According to r2SCAN, Ca2LaMg3 [P4/mmm] has an elastic constant (C11) of 38.2 GPa, an elastic constant (C12) of 23.4 GPa, an elastic constant (C13) of 24.0 GPa, an elastic constant (C33) of 38.5 GPa, an elastic constant (C44) of 27.4 GPa and an elastic constant (C66) of 28.5 GPa.

According to r2SCAN, La6CoNiAg2 [R-3] has an elastic constant (C11) of 54.7 GPa, an elastic constant (C12) of 53.9 GPa, an elastic constant (C13) of 33.4 GPa, an elastic constant (C33) of 43.8 GPa, an elastic constant (C44) of 11.2 GPa and an elastic constant (C14) of 1.0 GPa.

At the r2SCAN+rVV10 level, CsBaAsS4 [Pnma] shows an elastic constant (C44) of 14.4 GPa, an elastic constant (C55) of 15.2 GPa and an elastic constant (C66) of 7.2 GPa.

At the r2SCAN level, MoRu4Ga3 [I4/mmm] shows an elastic constant (C11) of 393 GPa, an elastic constant (C12) of 174 GPa, an elastic constant (C13) of 179 GPa, an elastic constant (C33) of 391 GPa, an elastic constant (C44) of 105 GPa and an elastic constant (C66) of 109 GPa.

At the r2SCAN level, NiIrPt [P4mm] shows an elastic constant (C11) of 489 GPa, an elastic constant (C12) of 148 GPa, an elastic constant (C13) of 198 GPa, an elastic constant (C33) of 351 GPa, an elastic constant (C44) of 152 GPa and an elastic constant (C66) of 116 GPa.

According to r2SCAN, Sc2HfN2 [R-3m] has an elastic constant (C11) of 337 GPa, an elastic constant (C12) of 73.7 GPa, an elastic constant (C13) of 52.0 GPa, an elastic constant (C33) of 268 GPa, an elastic constant (C44) of 27.4 GPa and an elastic constant (C14) of -11.7 GPa.

According to r2SCAN+rVV10, Ba2InTaS6 [P2_1/c] has an elastic constant (C44) of 36.7 GPa, an elastic constant (C55) of 34.2 GPa, an elastic constant (C66) of 28.1 GPa, an elastic constant (C15) of -1.6 GPa, an elastic constant (C25) of -0.5 GPa and an elastic constant (C35) of -0.5 GPa.

At the r2SCAN level, Y6PtSe3S2 [C2/m] shows an elastic constant (C44) of 71.1 GPa, an elastic constant (C55) of 38.9 GPa, an elastic constant (C66) of 35.4 GPa, an elastic constant (C15) of 15.4 GPa, an elastic constant (C25) of -9.7 GPa and an elastic constant (C35) of -6.4 GPa.

At the r2SCAN level, La2MgSi2 [P4/mbm] shows an elastic constant (C11) of 92.8 GPa, an elastic constant (C12) of 43.2 GPa, an elastic constant (C13) of 49.8 GPa, an elastic constant (C33) of 123 GPa, an elastic constant (C44) of 66.8 GPa and an elastic constant (C66) of 59.1 GPa.

At the r2SCAN+rVV10 level, SrCaMnSe3 [Cmcm] (remark: elastically unstable) shows an elastic constant (C44) of -12.6 GPa, an elastic constant (C55) of 29.2 GPa and an elastic constant (C66) of 35.1 GPa.

At the r2SCAN level, La2Mg6Ge3 [P-62m] shows an elastic constant (C11) of 108 GPa, an elastic constant (C12) of 24.7 GPa, an elastic constant (C13) of 31.5 GPa, an elastic constant (C33) of 112 GPa and an elastic constant (C44) of 45.9 GPa.

According to r2SCAN, FePd4Cu3 [P4/mmm] has an elastic constant (C11) of 281 GPa, an elastic constant (C12) of 79.9 GPa, an elastic constant (C13) of 167 GPa, an elastic constant (C33) of 191 GPa, an elastic constant (C44) of 107 GPa and an elastic constant (C66) of 26.2 GPa.